{"formula": "interstitial H in amorphous In-Ga-Zn oxide (In:Ga:Zn = 3:2:1)", "xc": "HSE06 (relaxed in HSE06)", "remark": "a learned potential made the glass; not checked against measurements; the RPA puts such levels lower in energy; some of its traps are shallow in r2SCAN, and may ionise in a larger cell", "standard deviation over samples of the transition level (+1/-1, between each charge's most stable site) [eV]": 0.16}
{"formula": "PH3 adsorbed on GaN(0001), with OH on three in four of the top Ga atoms and H2O on the rest", "case": "coverage 0.95 per nm², intact", "xc": "r2SCAN+rVV10", "remark": "not checked against measurements; the slab has an unscreened polarization field; the surface is metastable, as it has a lower form", "adsorption energy (negative if bound) [eV]": -0.29}
{"formula": "β-ZrF4(100) surface", "case": "reaction Zr(CF3COO)3* + F* → Zr vacancy + ZrF(CF3COO)3(g) at a top Zr atom (originally bonded to 6 F), surface area of 1.54 nm² per cell", "xc": "r2SCAN+rVV10", "remark": "not checked against measurements", "desorption energy of the etch product [eV]": 4.72}
{"formula": "ytterbium-doped wurtzite GaN (25% of cation sites)", "case": "zero stress, one Ga36Yb12N48 special quasirandom structure (SQS)", "xc": "HSE06 on r2SCAN+rVV10 geometries", "remark": "this method missed its lab check; 4f levels left out", "calculated band gap (counting any defect levels) [eV]": 3.18}
{"formula": "indium-doped wurtzite AlN (4.17% of cation sites)", "case": "unstressed, one Al46In2N48 SQS, uniform polarity inversion across the flat-layer hexagonal state", "xc": "HSE06 on r2SCAN+rVV10 geometries", "remark": "not checked against measurements", "switching barrier [meV per formula unit]": 247.4}
{"formula": "oxidative attack by aqueous H2O2 on the Ge–H bond of the Ge model cluster Ge(GeH3)F2-H", "case": "multistep oxidation in 1 M etchant with 3 extra explicit solvent waters", "xc": "r2SCAN-D4/SMD//B3LYP-D4", "remark": "this method missed its lab check; in ωB97M-V/SMD it lies below a neighboring minimum, so is no barrier from that side", "Gibbs energy of the first transition state relative to the separated reactants (Ge-O forms and 2 H transfers, 25 °C) [kJ/mol]": 29.3}
{"formula": "gaseous GaCl2(NH2)", "case": "name: amidodichlorogallium", "xc": "binary-encounter-Bethe (BEB) theory on Hartree-Fock orbitals with an ωB97M-V threshold", "remark": "not checked against measurements", "electron-impact ionization rate coefficient (Maxwellian electrons, kT = 2 eV) [m³/s]": 1.8e-16, "electron-impact ionization rate coefficient (Maxwellian electrons, kT = 3 eV) [m³/s]": 1.8e-15, "electron-impact ionization rate coefficient (Maxwellian electrons, kT = 5 eV) [m³/s]": 1.3e-14, "electron-impact ionization rate coefficient (Maxwellian electrons, kT = 10 eV) [m³/s]": 7.4e-14}
{"formula": "freestanding (110) film of cubic-phase CeO2 (fluorite, space group Fm-3m) with a thickness of 9 cation layers", "case": "bare surfaces", "xc": "one-shot HSE06 on r2SCAN+rVV10 orbitals and geometries", "remark": "not checked against measurements; the k-mesh can miss a band edge", "ionisation energy (mean of both faces) [eV]": 5.67}
{"formula": "yttrium-doped wurtzite AlN (33.3% of cation sites)", "case": "(0001)-oriented film at +3% biaxial strain, single Al32Y16N48 special quasirandom structure, monodomain", "xc": "r2SCAN+rVV10", "remark": "not checked against measurements", "elastic constant C11 [GPa]": 231, "elastic constant C12 [GPa]": 112, "elastic constant C13 [GPa]": 111, "elastic constant C33 [GPa]": 199, "elastic constant C44 [GPa]": 94}
{"formula": "metathesis reaction TaI5 + SiH2Cl2 → TaClI4 + SiH2ClI in the gas phase", "xc": "PW6B95-D3(BJ)//ωB97X-D3(BJ)", "remark": "not checked against measurements", "reaction enthalpy at 298 K [kJ/mol]": 4.9}
{"formula": "hydroxylated (0001) surface of wurtzite ZnO with 5.6 bridging OH groups per nm²", "case": "surface O atom (bonded to H and 2 Zn; accepting an H bond from O, donating an H bond to O; 0.2 Å above the adsorbate-free surface's top heavy atom) beside the adsorbed product of the step O-ZnEt* + O3 → O-Zn(CH2CH2-OOOH)* (earlier: ZnEt2 binds at O-H and loses Et as C2H6), adsorption density 0.92 nm⁻²", "xc": "r2SCAN+rVV10", "remark": "the slab has an unscreened polarization field; the product may have lower forms", "bond length O-H [Å]": 0.97, "bond length O-Zn [Å]": 2.13, "hydrogen-bond length from H to its acceptor (donated to O) [Å]": 2.29, "hydrogen-bond length from H to its acceptor (accepted from O) [Å]": 1.51}
{"formula": "amorphous InGaZnO4", "case": "Ga atom (neighbours O at 1.82, 1.82, 1.87 and 1.89 Å; nearest metal Ga at 2.93 Å; 2.61 Å from the defect) at interstitial H (charge +1; as a hydroxyl; nearest metals Ga at 2.4 Å, Zn at 2.6 Å, Ga at 2.6 Å, Ga at 3.1 Å and Zn at 3.1 Å)", "xc": "DFT-r2SCAN", "remark": "not checked against measurements; a learned potential made the glass; without the cell's charged background, about 0.2 eV higher per unit of positive charge; with the core hole its sign may differ", "initial-state Ga 1s binding-energy shift (relative to its element's mean in the defect-free film) [eV]": 0.42, "initial-state Ga 1s binding-energy shift (relative to the same atom without the defect) [eV]": 0.49}
{"formula": "bare Ir(111) slab", "case": "surface Ir atom (bonded to 9 Ir, and to N of the adsorbate; 0.1 Å above the adsorbate-free surface's top heavy atom; one of 3 alike) beside intact adsorbed NH, adsorption density 0.98 nm⁻²", "xc": "PBEsol ΔSCF on r2SCAN+rVV10 geometries", "core-level Ir 4f7/2 binding energy (from the Fermi level, calibrated to one measured line) [eV]": 60.61, "core-level Ir 4f7/2 binding-energy shift (relative to the substrate's own line) [eV]": -0.20}
{"formula": "cubic GaP", "sg": "F-43m", "case": "boron on a gallium site at an antiphase domain boundary lying on (110), after in-plane rigid-body translation from the ideal configuration, in the 0 charge state", "xc": "r2SCAN (VASP)", "shortest B-P distance (on the site nearest the fault plane) [Å]": 2.040, "displacement of B off its site (on the site nearest the fault plane) [Å]": 0.10, "Bader charge of B (far from the fault) [e]": 0.5, "shortest B-P distance (far from the fault) [Å]": 2.058, "displacement of B off its site (far from the fault) [Å]": 0.01, "relaxation volume (far from the fault) [Å³]": -20.7}
{"formula": "two-step thermal ALD cycle for Ru on Ru(10-15) (Ru(cymene)(chd) followed by CH3OH)", "case": "doses: 10 Pa for 2 s then 100 Pa for 10 s, with 5 s purges, chd: 1,3-cyclohexadiene, cymene: p-cymene", "xc": "a mean-field microkinetic model on optB88-vdW//rev-vdW-DF2 (worse than guessing on published processes)", "remark": "this model missed its lab check; every site acts as a step edge in the model; the precursor already loosens a ligand as it lands; the model has no sink for the precursor's carbon, so any that stays limits growth; unlimited, CVD-like growth from an endless supply of gas, with solid C favoured", "net Ru growth per cycle (200 °C) [atoms/nm²]": 91, "net Ru growth per cycle (300 °C) [atoms/nm²]": 230}
{"formula": "monoclinic HfO2(-111) fluorinated to 18.3 F atoms/nm²", "case": "C atom (in C2H6, which has no bond to the surface; bonded to 3 H and C; one of 2 alike) of reacted AlMe3 (split into CH3Al (on F) and C2H6 (with no bond to the surface)), adsorption density 0.76 nm⁻²", "xc": "r2SCAN ΔSCF on r2SCAN+rVV10 geometries", "remark": "its lab check passed, but had no case like this; the surface is metastable, as it has a lower form; other products may be lower", "core-level C 1s binding energy (from the vacuum level of the adsorbate-free surface, calibrated to one measured line) [eV]": 290.76}
{"formula": "isolated neutral Be–N atom pair", "case": "projectile: Be, target: N at rest, energy: lab frame, scattering: classical, potential: repulsive part, state: lowest found", "xc": "scalar-relativistic r2SCAN", "remark": "not checked against measurements", "nuclear stopping cross section (at 164 eV) [eV Å²]": 77.4, "nuclear stopping cross section (at 493 eV) [eV Å²]": 98.0, "nuclear stopping cross section (at 1643 eV) [eV Å²]": 113, "nuclear stopping cross section (at 4930 eV) [eV Å²]": 101}
{"formula": "elementary step CH3C(CH3)CH3* → CH3C(CH2)CH3* + H* on β-Mo2N(001) (Mo/N termination)", "xc": "RPBE//rev-vdW-DF2", "remark": "not checked against measurements", "reaction energy (each species adsorbed separately) [eV]": -0.13}
{"formula": "N dopant at the O site of amorphous In-Zn-O with cation ratio In:Zn = 1:3", "case": "charge +1, as N bonded to an O, with O bonded to Zn at 2.01 Å, Zn at 2.22 Å, In at 2.37 Å, and N bonded to Zn at 2.03 Å, In at 2.15 Å, In at 2.30 Å", "xc": "DFT-r2SCAN", "remark": "a learned potential made the glass", "O-N bond length [Å]": 1.545, "highest harmonic wavenumber of the defect's atoms, with the host held [cm-1]": 713, "Bader charge of that O [e]": -0.92, "Bader charge of that N [e]": -0.88}
{"formula": "gaseous Zn(OH)2", "case": "name: dihydroxozinc", "xc": "B2GP-PLYP-D3(BJ)//ωB97X-D3(BJ)", "remark": "not checked against measurements", "vertical ionization energy [eV]": 11.27, "adiabatic ionization energy [eV]": 10.94, "adiabatic electron affinity [eV]": 0.20, "anion vertical detachment energy [eV]": 1.36}
{"formula": "polar o-phase (Pca21) Hf0.5Zr0.5O2 (110) film with 8 layers of metal ions and vacuum on both sides", "case": "polar c axis, layer-by-layer Hf/Zr ordering, no adsorbates", "xc": "one-shot HSE06 on r2SCAN+rVV10 orbitals and geometries", "remark": "not checked against measurements; the k-mesh can miss a band edge", "ionisation energy (mean of both faces) [eV]": 6.59, "electron affinity (mean of both faces) [eV]": 1.37, "calculated band gap (counting any surface states) [eV]": 5.22}
{"formula": "the reaction AlCl2* → AlCl* + Cl* on Rh(111)", "xc": "optB88-vdW//rev-vdW-DF2", "remark": "the same calculation in rev-vdW-DF2 missed its lab check", "activation barrier from the adsorbed reactant [eV]": 0.20}
{"formula": "amorphous InGaZnO_x (In/Ga/Zn molar ratio 1/2/1)", "case": "O atom (neighbours Ga at 1.85 Å (which has 4 O), Ga at 1.87 Å (4 O), Zn at 1.99 Å (3 O); 2.55 Å from the defect) at an O vacancy (charge 0; the missing O was bonded to 1 In, 2 Ga and 1 Zn; nearest metals In at 1.4 Å, Ga at 1.8 Å, Zn at 2.5 Å, Ga at 2.5 Å and Ga at 3.5 Å), broadening of 1 eV, energy axis shifted so the ZnO peak matches experiment", "xc": "r2SCAN with half a core hole", "remark": "such values missed their lab check; a learned potential made the glass", "onset of the O K-edge absorption (where the cross-section reaches 0.25 Mb) [eV]": 532.58, "centroid of the O K-edge absorption (over 528 to 548 eV) [eV]": 538.93, "peak energy of the O K-edge absorption (1st of 2 peaks) [eV]": 536.4, "peak energy of the O K-edge absorption (2nd of 2 peaks) [eV]": 542.3}
{"formula": "AlN", "sg": "P63mc", "case": "wurtzite structure, under a constant hydrostatic tension of 2 GPa, in shear on (0001) along [1-100], other stresses relaxed, stress and strain counted from the hydrostatic state", "xc": "DFT-r2SCAN", "remark": "on a k-mesh that may miss the band edges", "calculated band gap (at 0% shear strain) [eV]": 4.85, "calculated band gap (at 1.4% shear strain) [eV]": 4.84, "calculated band gap (at 3.5% shear strain) [eV]": 4.79, "calculated band gap (at 7% shear strain) [eV]": 4.67, "calculated band gap (at 10.5% shear strain) [eV]": 4.51, "calculated band gap (at 14% shear strain) [eV]": 4.35}
{"formula": "gaseous Ba(OH)2", "case": "name: dihydroxobarium", "xc": "B2GP-PLYP-D3(BJ)//ωB97X-D3(BJ)", "remark": "not checked against measurements", "adiabatic ionization energy [eV]": 8.16, "vertical electron affinity [eV]": 0.24, "adiabatic electron affinity [eV]": 0.32, "anion vertical detachment energy [eV]": 0.34}
{"formula": "gas-phase dissociation BF3(NCMe) → BF3 + MeCN", "case": "NCMe: acetonitrile", "xc": "ωB97M-V//ωB97X-D3(BJ)", "remark": "not checked against measurements", "bond dissociation energy at 0 K [eV]": 0.31}
{"formula": "the reaction SiFI2* → SiFI* + I* on Si-terminated hexagonal MoSi2(10-11)", "xc": "harmonic transition-state theory on rev-vdW-DF2", "remark": "this method missed its lab check on barriers; an adsorbate has partly split; the surface itself rearranges", "log10 of the forward rate constant in s⁻¹ (200 °C)": 10.5, "log10 of the forward rate constant in s⁻¹ (300 °C)": 10.8, "log10 of the forward rate constant in s⁻¹ (400 °C)": 11.0}
{"formula": "Ruddlesden-Popper phase Sr3Zr2O7", "case": "stress-free crystal, space group 36 (Cmc21), undistorted RP cell directions, a no longer than b", "xc": "r2SCAN+rVV10", "remark": "this method missed its lab check", "soft-mode frequency along a [cm-1]": 133, "soft-mode frequency along b [cm-1]": 133, "soft-mode frequency along c [cm-1]": 158, "soft-mode share of the ionic permittivity along a": 0.21, "soft-mode share of the ionic permittivity along b": 0.21, "soft-mode share of the ionic permittivity along c": 0.14}
{"formula": "O interstitial in amorphous In-Zn-O (In:Zn = 1:1)", "case": "at a site where it rests at charge 0 as a peroxide ion, with O bonded to Zn at 2.01 Å, Zn at 2.09 Å, In at 2.22 Å, and O bonded to In at 2.15 Å, In at 2.46 Å", "xc": "DFT-r2SCAN", "remark": "a learned potential made the glass; not checked against measurements, and a related check on crystals missed; the RPA puts such levels lower in energy; one site in one model", "transition level below conduction band (0/-2) [eV]": 0.64}
{"formula": "amorphous SiO2 with 4.1 OH per nm²", "case": "W(CO)6 adsorbed on a full inhibitor layer of (dimethylamino)trimethylsilane (bound by SiMe3(NMe2) + H* → SiC3H9* + C2H7N; 2.8 per nm²), less one molecule per cell,, 1.45 nm² cell", "xc": "HSE06-D3(BJ)//r2SCAN+rVV10", "remark": "not checked against measurements; one patch of a glass that a learned potential made; the slab has a lower form", "molecular adsorption energy (negative if bound) [eV]": -0.71}
{"formula": "elementary step SiH3N(CH3)2* → SiH2N(CH3)2* + H* on the Ru/Si-terminated (110) surface of RuSi in the CsCl structure type", "xc": "optB88-vdW//rev-vdW-DF2", "remark": "not checked against measurements", "reaction energy (each species adsorbed separately) [eV]": -0.10}
{"formula": "amorphous In-Ga-O with In:Ga = 3:1", "case": "In atom (bonded to 6 O at 2.11 to 2.32 Å), undefected host, quenched structure no. 3", "xc": "LAK on r2SCAN geometries", "remark": "such values missed their lab check, which had only other elements; a learned potential made the glass", "quadrupole coupling C_Q of ¹¹⁵In [MHz]": 180}